Simulation summary

According to PBE, CrNi3(100) (I4/mmm) (6.9 Å film) (remark: not the ground state) has a calculated bandgap energy of 0.00 eV.
At the PET-OMat-S (machine-learned potential) level, ordered SnSe0.2Te0.8(11-20) (R-3m) (8.8 Å film) shows a surface energy per unit area of 0.17 J/m2.
According to HSE06, an ultrathin sheet of ordered GaTe0.5Se0.25S0.25 (remark: doubtful) has an IP of 6.02 eV.
At the r2SCAN level, cobalt(110) (Fm-3m) (7.5 Å film) shows a net magnetization of 1.85 μB per atom.
At the PBE level, a neutral vacant Ge site (Va_Ge) (site 1 of 2) in Ge2SiN4 (Cc) (28-atom cell) shows a total spin magnetic moment of the cell of 4 μB and a maximum local spin moment of 0.719 μB.
According to HSE06@PBE, a neutral vacant Sn site (Va_Sn) in tin(II) bromide (Pnma) (24-atom cell) has a calculated HOMO-LUMO energy gap ΔEHL of 1.793 eV.
At the PET-OMAD-S (machine-learned potential) level, In4B2As5P (P1) shows a Hill-averaged shear modulus GH of 36.68 GPa, a polycrystalline Young's modulus (Hill) of 93.88 GPa, a frequency of the highest optical mode at Γ in the computed cell of 666.0 cm^-1 and an alloy formation enthalpy from the Imm2 parent compounds In2BAs3 and In2BP3 of -5.797 meV/atom.
According to SevenNet-l3i5 (machine-learned potential), Ni2GeSi (P21/m) has a bulk modulus of 163 GPa.
According to PBE, Mg3Cd3Te5Se (Cm) has a CBM effective mass of 0.13 m0.
At the r2SCAN+D4 level, B1 aluminum arsenide(001) (5.2 Å film) shows a calculated bandgap energy of 0.00 eV. In experiments on bulk AlAs (F-43m), the band gap is 2.16 eV (298 K).
According to PBEsol, C substituting for N (C_N) (site 2 of 2) in beta-germanium nitride (P63/m) (1 in 16) has a ΔE_sub of 2.89 eV.
At the PBEsol level, a neutral vacant Zr site (Va_Zr) in a sheet of HfZrTiSe6 (36-atom cell) shows a WF of 5.95 eV.
At the PBEsol level, AlPb(100) (C2/m) (5.3 Å film) shows an average DOS within approximately ±0.2 eV of the Fermi level of 0.575 states/eV per atom.
According to LDA, a Sn substitutional (Sn_Al) in aluminum (1 in 27) (remark: doubtful: it includes the strain energy of another functional's geometry) has a ΔE_sub of 0.92 eV.
At the PBE level, a thin film exposing the (110) face of TlAs (about 9 Å thick) shows a conduction band minimum below the vacuum level of 4.40 eV.
At the PBE level, a sheet of SnGeSe2 (Pmc21) (2 layers) (remark: doubtful) shows an IP of 4.86 eV.